When an O atom (neighbours Ga at 1.90 Å (which has 4 O), Zn at 1.96 Å (5 O), In at 2.07 Å (4 O); 2.66 Å from the defect) at an O vacancy (charge 0; the missing O was bonded to 4 In; nearest metals In at 2.0 Å, In at 2.1 Å, In at 2.5 Å, In at 2.5 Å and Ga at 3.5 Å) in InGaZnO4 in a low-density amorphous state at 5.53 g/cm³ is calculated with LAK ΔSCF on r2SCAN geometries (remark: not checked against measurements; a learned potential made the glass), the E_B(O 1s) − ⟨E_B(O 1s, defect-free film)⟩ is 0.26 eV.